Computed values

## reaction Ru(C2H5)Cp(CO)2* + H* → Ru(C2H5)(CO)2* + CpH* on Ru(0001) precovered with 10.1 H per nm², 1.59 nm² cell
r2SCAN+rVV10//rev-vdW-DF2 results
remark: the same calculation in rev-vdW-DF2 missed its lab check on clean surfaces' barriers; the layer rearranges into a higher form than its reference, and a lower one may exist; the search may have missed a lower arrangement of the layer; a lower path, on which other bonds change too, may exist; only an estimate, as no saddle converged
reaction barrier referenced to the separately adsorbed reactants: 2.37 eV